Computed values

Task: estimate the PBE+D3(BJ) result for TaWS3Se in P3m1 (+1% biaxial strain in the (0001) plane, other dimensions held).
Answer: mean nearest-neighbor separation 2.465 Å, minimum first-shell distance around Se 2.547 Å and longest Se–X distance (X = first-shell neighbor) 2.547 Å